At the vdW-DF3-opt1 level, Nb3Rh (P4/mmm) shows a DOS near EF (about ±0.4 eV) of 0.924 states/eV per atom.
At the OFR2 level, a neutral missing lead atom (site 2 of 4) in Pb4Sn4S7Se (Pm) (32-atom cell) shows a calculated E_LUMO − E_HOMO of 0.000 eV.
At the r2SCAN level, a neutral missing titanium atom (site 1 of 2) in HfZrTi2Si8 (hafnium zirconium titanium silicide) (Pmm2) (48-atom cell, from the pure elements) shows an E_f of 3.09 eV.
At the HSE06+D3 level, SrBi2O4 (strontium bismuth oxide) (R-3m) shows an a-axis length of 3.956 Å, a unit-cell edge length c of 30.24 Å, a crystallographic density Dx of 6.922 g/cm^3, a mean nearest-neighbor separation of 2.160 Å and an average interlayer distance d of 10.08 Å. Experimentally, SrBi2O4 (C2/m) has a density of 7.392 g/cm³ (from XRD lattice parameters).
According to HSE06, a (010)-oriented surface of ZrTi3N2 (zirconium titanium nitride) (Amm2) (6.9 Å film) has a DOS near EF (about ±0.2 eV) of 0.358 states/eV per atom.
According to r2SCAN, Nb5Mo4Cu (P4/mmm) has an a-axis length of 3.234 Å, a unit-cell edge length c of 15.64 Å, a crystallographic density Dx of 9.254 g/cm^3, a mean nearest-neighbor separation of 2.763 Å and a min. internuclear distance of 2.724 Å.
According to r2SCAN, the Pd-Cu compound Pd3Cu (P6_3/mmc) has an a-axis length of 5.403 Å, a unit-cell edge length c of 4.482 Å, a crystallographic density Dx of 11.22 g/cm^3, a mean nearest-neighbor separation of 2.681 Å and a min. internuclear distance of 2.674 Å.
At the PBEsol level, the (001) surface of K2NiF4 (I4/mmm) (13.0 Å film) (remark: not the ground state) shows a surface energy per unit area of 0.19 J m⁻².
According to PBEsol, a silver atom occupying a rhodium lattice site in Nb-Rh-Co compound Nb2RhCo2 (P4/mbm) (1 in 6) has a DOS near EF (about ±0.4 eV) of 0.804 states/eV per atom.
At the OFR2 level, a (010)-oriented surface of Y3CoTe (yttrium cobalt telluride) (P2_1/m) (9.7 Å film) shows a DOS near EF (about ±0.2 eV) of 0.918 states/eV per atom.
According to BEEF-vdW, the Ni-Au-Cu compound Ni2AuCu (I-4m2) has a net magnetization of 0.15 μB per atom.
According to r2SCAN, an arsenic atom occupying a tellurium lattice site (site 2 of 2) in Pb4SnSe2Te3 (C2/m) (1 in 9) (remark: doubtful: the cells may differ in a second way, such as a distortion that only some of them made, so their differences needn't come from the stated change) has a calculated maximum gap around the Fermi energy of 0.564 eV.
According to PET-OMAD-S (machine-learned potential), the Y2SSeH2 (11-20) surface (P-3m1) (5.6 Å film) has a surface energy per unit area of 1.25 J m⁻².
According to LDA, WSi5C6 (P2) has a DOS near EF (about ±0.4 eV) of 0.394 states/eV per atom.
At the PBEsol level, a (100)-oriented surface of PuTe2 (plutonium telluride) (P4/nmm) (10.9 Å film) shows an E_vac − EF of 4.73 eV.
At the PBEsol level, a platinum atom occupying an indium lattice site in wolframite-type InNbO4 (1 in 8) shows a net spin magnetization integrated over the cell of 1 Bohr magnetons and a largest atomic spin magnetic moment of 0.452 Bohr magnetons.
At the LDA level, Mg2Hg3Zn2Te7 (magnesium mercury zinc telluride) (P1) shows a calculated maximum gap around the Fermi energy of 0.287 eV and a calculated E_LUMO − E_HOMO of 0.287 eV.
At the LDA level, neutral antisite sulfur on the titanium sublattice in TiS2 (titanium sulfide) (I4/m) (36-atom cell, Ti-rich) (remark: doubtful: it includes the strain energy of another functional's geometry) shows an E_f of 7.24 eV.
According to HSE06, a (110)-oriented surface of Ta-W compound Ta5W3 (P4/mmm) (9.1 Å film) has an E_vac − EF of 4.92 eV.
According to r²SCAN+D4, CdHg3Te4 (cadmium mercury telluride) (I-42m) (remark: doubtful: it includes the strain energy of another functional's geometry) has a formation energy per atom of -0.26 eV/atom.
At the vdW-DF3-opt2 level, Sc2TiRu3Si3 (scandium titanium ruthenium silicide) (Amm2) (remark: doubtful: it includes the strain energy of another functional's geometry) shows a formation energy per atom of -0.90 eV/atom.
At the HSE06 level, a neutral missing germanium atom (site 2 of 2) in TiGe3O8 (P2/m) (48-atom cell) shows a mean radial displacement of the defect's first coordination shell (positive outward) of 0.096 Å and a largest displacement of a host atom of 0.125 Å.
According to r2SCAN, a boron atom occupying a germanium lattice site in scheelite-type ZrGeO4 (1 in 8) has a ΔE_sub of 1.90 eV.
At the SOGGA level, a (11-20)-oriented surface of Mg-Sc-Au-In compound MgSc2Au4In (R-3m) (4.7 Å film) (remark: doubtful: it includes the strain energy of another functional's geometry) shows a surface energy per unit area of 1.22 J m⁻².